We ran PET-OMat-S (machine-learned potential) on CaAg5 [F-43m, cubic] and found that its formation energy is -0.17 eV per atom.

When In3P2As [Cm, monoclinic] is calculated with rVV10 (remark: doubtful: it includes the strain energy of another functional's geometry), the formation energy is -0.19 eV per atom.

When CsZnTlCl4 [I4mm] is calculated with PET-MAD-S 1.6 (machine-learned potential), the formation energy is -1.60 eV per atom.

When RuRh3Al4 [P4/mmm, tetragonal] is calculated with hybrid DFT (HSE06), the formation energy is -1.28 eV per atom.

We ran DFT (PBEsol) on HfCuNi [I4mm, tetragonal] and found that its formation energy is -0.35 eV per atom.

We ran BLYP on Na3Cd2Cl7 [I4/mmm] (remark: doubtful: it includes the strain energy of another functional's geometry) and found that its formation energy is -1.37 eV per atom.

When Ti2VAlN2 [Imm2, orthorhombic] is calculated with DFT-LDA (remark: doubtful: it includes the strain energy of another functional's geometry), the formation energy is -1.20 eV per atom.

We ran DFT-LDA on CuAgZnSiS4 [I-4, tetragonal] (remark: doubtful: it includes the strain energy of another functional's geometry) and found that its formation energy is -0.59 eV per atom.

We ran DFT (PBEsol) on Sn3GeTe4 [Pm-3m] and found that its formation energy is -0.22 eV per atom.

When ordered Ba0.5Ca0.5Se [P6_3/mmc, hexagonal] is calculated with MACE-MPA-0 (machine-learned potential), the formation energy is -1.98 eV per atom.

We ran hybrid DFT (HSE06) on SrCuIn2Sn [I4mm] (remark: doubtful: it includes the strain energy of another functional's geometry) and found that its formation energy is -0.39 eV per atom.

When ordered Sn0.5Ge0.125Si0.375 [Cm, monoclinic] is calculated with hybrid DFT (HSE06), the formation energy is 0.12 eV per atom.

We ran DFT (PBEsol) on CdIn2SnO6 [R-3, rhombohedral] and found that its formation energy is -1.52 eV per atom.

We ran WC on ordered Ba0.5Ca0.5Mg2SbBi [Cm, monoclinic] (remark: doubtful: it includes the strain energy of another functional's geometry) and found that its formation energy is -0.68 eV per atom.

When ordered Cd0.5Hg0.5Sn0.5Ge0.5As2 [I-4, tetragonal] is calculated with hybrid DFT (HSE06), the formation energy is -0.08 eV per atom.

When ordered In0.5Ga0.5Sb0.5As0.5 [P4/nmm, tetragonal] is calculated with DFT-LDA (remark: doubtful: it includes the strain energy of another functional's geometry), the formation energy is 0.02 eV per atom.

When Nb2Ru [P4/mmm] is calculated with DFT (r2SCAN), the formation energy is -0.22 eV per atom.

When Cs2Mg2Si2O7 [P-31m, trigonal] is calculated with hybrid DFT (HSE06), the formation energy is -2.42 eV per atom.

When ordered In0.5AlGa0.5PBi [Amm2, orthorhombic] is calculated with DFT (PBEsol), the formation energy is -0.07 eV per atom.

We ran optB88-vdW on PtI2Br2 [P2/m, monoclinic] and found that its formation energy is -0.48 eV per atom.

We ran DFT (PBEsol) on Hg4CdTe5 [I-4m2] and found that its formation energy is -0.19 eV per atom.

We ran SCAN on Mo2GaC [P-6m2] and found that its formation energy is -0.05 eV per atom.

We ran TM on Cs3TlF4 [R3m, rhombohedral] and found that its formation energy is -2.50 eV per atom.

We ran DFT (PBEsol) on Sr3SeTe2 [P-3m1] and found that its formation energy is -1.83 eV per atom.